Calculated properties

scalar-relativistic Hartree-Fock run on isolated neutral Cl–Ta atom pair, spin treatment: unrestricted, state: lowest found (remark: unlike r2SCAN's) finished: excess of α over β electrons at an interatomic distance of 0.4 Å = 2, excess of α over β electrons at an interatomic distance of 0.6 Å = 2, excess of α over β electrons at an interatomic distance of 0.8 Å = 2, excess of α over β electrons at an interatomic distance of 0.9 Å = 2, excess of α over β electrons at an interatomic distance of 1 Å = 2, excess of α over β electrons at an interatomic distance of 1.1 Å = 6
scalar-relativistic MP2 run on isolated neutral Ni–Pb atom pair, spin treatment: unrestricted, state: lowest found (remark: less sure, as one determinant describes the pair poorly; unlike r2SCAN's) finished: excess of α over β electrons at an interatomic distance of 1.2 Å = 0.00, excess of α over β electrons at an interatomic distance of 1.4 Å = 0.00, excess of α over β electrons at an interatomic distance of 2.2 Å = 2
scalar-relativistic CCSD(T) run on isolated neutral Nb–Te atom pair, spin treatment: unrestricted, state: lowest found (remark: unlike r2SCAN's) finished: excess of α over β electrons at an interatomic distance of 1.4 Å = 1
scalar-relativistic r2SCAN run on isolated neutral Ne–Ba atom pair, spin treatment: unrestricted, state: lowest found finished: excess of α over β electrons at an interatomic distance of 1.2 Å = 0.00, excess of α over β electrons at an interatomic distance of 1.3 Å = 0.00, excess of α over β electrons at an interatomic distance of 1.4 Å = 0.00, excess of α over β electrons at an interatomic distance of 1.5 Å = 0.00, excess of α over β electrons at an interatomic distance of 1.6 Å = 0.00, excess of α over β electrons at an interatomic distance of 1.8 Å = 0.00